Simulation summary

EAM (force field) gives monoclinic FeCo3Pt (P2_1/m) a G_H of 47.48 GPa, a Young's modulus (Voigt–Reuss–Hill average) of 130.8 GPa, a Hill-averaged Poisson ratio of 0.377, a v_L (polycrystal) of 4.457 km/s, a transverse sound velocity v_t of the polycrystalline aggregate of 1.979 km/s and a Debye temperature derived from elastic moduli of 292.8 K. r2SCAN gives tetragonal WPt5 (P4/mmm) a G_H of 83.20 GPa, a Young's modulus (Voigt–Reuss–Hill average) of 226.8 GPa, an elastic stiffness constant C11 of 444.6 GPa, an elastic stiffness constant C12 of 152.3 GPa, an elastic stiffness constant C13 of 228.4 GPa and an elastic stiffness constant C33 of 380.2 GPa. PET-MAD-S 1.6 (machine-learned potential) predicts that trigonal Cd2SnS2Te (P3m1) has a G_H of 19.07 GPa, a Young's modulus (Voigt–Reuss–Hill average) of 51.34 GPa, an elastic stiffness constant C11 of 82.08 GPa, an elastic stiffness constant C12 of 48.13 GPa, an elastic stiffness constant C13 of 38.55 GPa and an elastic stiffness constant C33 of 85.81 GPa. PET-OMat-S (machine-learned potential) gives monoclinic Pr2MnIr2 (C2/m) a G_H of 26.22 GPa, a Young's modulus (Voigt–Reuss–Hill average) of 72.14 GPa, a Γ-point frequency of the computational cell's topmost phonon branch of 236.9 1/cm, a Hill-averaged Poisson ratio of 0.376, a v_L (polycrystal) of 3.471 km/s and a transverse sound velocity v_t of the polycrystalline aggregate of 1.549 km/s. MACE-MPA-0 (machine-learned potential) gives trigonal CoAuCuSn3 (P-3m1) a G_H of 31.06 GPa, a Young's modulus (Voigt–Reuss–Hill average) of 83.23 GPa, an elastic stiffness constant C11 of 120.6 GPa, an elastic stiffness constant C12 of 73.96 GPa, an elastic stiffness constant C13 of 61.01 GPa and an elastic stiffness constant C33 of 147.9 GPa. PET-OMAD-S (machine-learned potential) gives cubic ZrW2 (Fd-3m) a G_H of 72.58 GPa, a Young's modulus (Voigt–Reuss–Hill average) of 195.1 GPa, an elastic stiffness constant C11 of 292.1 GPa, an elastic stiffness constant C12 of 167.2 GPa, an elastic stiffness constant C44 of 80.25 GPa and a Hill-averaged Poisson ratio of 0.344. MACE-MPA-0 (machine-learned potential) predicts that hexagonal ZnAuSb (P6_3mc) has a G_H of 9.56 GPa, a Young's modulus (Voigt–Reuss–Hill average) of 27.25 GPa, an elastic stiffness constant C11 of 70.43 GPa, an elastic stiffness constant C12 of 53.13 GPa, an elastic stiffness constant C13 of 51.94 GPa and an elastic stiffness constant C33 of 91.38 GPa. SevenNet-0 (machine-learned potential) gives trigonal Rb2NaCoH6 (P-3m1) a G_H of 6.62 GPa, a Young's modulus (Voigt–Reuss–Hill average) of 16.52 GPa, an elastic stiffness constant C11 of 14.45 GPa, an elastic stiffness constant C12 of 5.87 GPa, an elastic stiffness constant C13 of 4.63 GPa and an elastic stiffness constant C33 of 51.38 GPa. r2SCAN gives MgHg2SSe2 (Cmc21) a G_H of 15.31 GPa, a Young's modulus (Voigt–Reuss–Hill average) of 41.87 GPa, a Hill-averaged Poisson ratio of 0.367, a v_L (polycrystal) of 3.409 km/s and a transverse sound velocity v_t of the polycrystalline aggregate of 1.562 km/s. PBEsol predicts that rhombohedral Al6PAs5 (R3) has a G_H of 38.97 GPa, a Young's modulus (Voigt–Reuss–Hill average) of 99.55 GPa, an elastic stiffness constant C11 of 131.9 GPa, an elastic stiffness constant C12 of 52.22 GPa and an elastic stiffness constant C13 of 37.88 GPa. MACE-MPA-0+D3(BJ) (machine-learned potential) gives rhombohedral Bi3InS6 (R3m) a G_H of 16.96 GPa, a Young's modulus (Voigt–Reuss–Hill average) of 43.94 GPa, an elastic stiffness constant C11 of 75.20 GPa, an elastic stiffness constant C12 of 37.32 GPa, an elastic stiffness constant C13 of 18.53 GPa and an elastic stiffness constant C33 of 43.66 GPa. r2SCAN predicts that orthorhombic KHg2F5 (Immm) has a G_H of 18.24 GPa, a Young's modulus (Voigt–Reuss–Hill average) of 49.35 GPa, a Hill-averaged Poisson ratio of 0.353, a v_L (polycrystal) of 3.341 km/s and a transverse sound velocity v_t of the polycrystalline aggregate of 1.593 km/s. SevenNet-l3i5 (machine-learned potential) gives LuAuO2 (R-3m) a G_H of 28.45 GPa, a Young's modulus (Voigt–Reuss–Hill average) of 79.16 GPa, an elastic stiffness constant C11 of 165.1 GPa, an elastic stiffness constant C12 of 70.84 GPa, an elastic stiffness constant C13 of 100.3 GPa and an elastic stiffness constant C33 of 263.1 GPa. PET-MAD-S 1.6+D3(BJ) (machine-learned potential) gives monoclinic Hg3Zn3Se4Te2 (Cm) a G_H of 18.25 GPa, a Young's modulus (Voigt–Reuss–Hill average) of 48.92 GPa, a Hill-averaged Poisson ratio of 0.340, a v_L (polycrystal) of 3.308 km/s, a transverse sound velocity v_t of the polycrystalline aggregate of 1.629 km/s and a Debye temperature derived from elastic moduli of 180.3 K. PET-OMat-S (machine-learned potential) predicts that Co5Pt6 (Immm) has a G_H of 72.88 GPa, a Young's modulus (Voigt–Reuss–Hill average) of 188.3 GPa, a Hill-averaged Poisson ratio of 0.292, a v_L (polycrystal) of 3.988 km/s, a transverse sound velocity v_t of the polycrystalline aggregate of 2.163 km/s and a Debye temperature derived from elastic moduli of 296.7 K. EAM (force field) predicts that TaAl6 (C2/m) has a G_H of 18.57 GPa, a Young's modulus (Voigt–Reuss–Hill average) of 51.43 GPa, a Hill-averaged Poisson ratio of 0.384, a v_L (polycrystal) of 4.503 km/s, a transverse sound velocity v_t of the polycrystalline aggregate of 1.952 km/s and a Debye temperature derived from elastic moduli of 256.9 K.